At the r2SCAN meta-GGA level, hexagonal Y3CuGeSe7 (P63) shows a maximum phonon wavenumber of 303 1/cm, a maximum longitudinal phonon frequency at the Gamma point of 303 1/cm, an arithmetic mean of the phonon frequencies of 145 1/cm, a Debye temperature θ_D from the average phonon frequency of 278 K, a width of the largest phonon bandgap of 31 1/cm and a zero-point vibrational energy of 26.9 meV atom⁻¹.
At the r2SCAN meta-GGA level, monoclinic barium magnesium hydride Ba2Mg3H10 (C2/m) (at T = 600 K) shows a cubic anharmonic force as a percentage of the harmonic force at classical thermal displacements of 29, a % of heat-carrying phonon scattering from 4ph processes of 13 and a coherence contribution to lattice thermal conductivity in percent of 30.
According to r2SCAN meta-GGA, MnGa2AlS6 (C2/c) (at 300 K) has a κ_lat (a axis) of 4.3 W/m·K, a κ_L along b of 4.6 W/m·K and a lattice part of the thermal conductivity along c of 5.1 W/m·K.
At the r2SCAN+rVV10 level, 4Hc-TaSe2 shows a root-mean-square displacement of tantalum along the c axis at 298 K of 0.088 Å, an rms displacement of Ta perpendicular to c at 298 K of 0.071 Å, a root-mean-square displacement of selenium along the c axis at 298 K of 0.084 Å and an rms displacement of Se perpendicular to c at 298 K of 0.081 Å.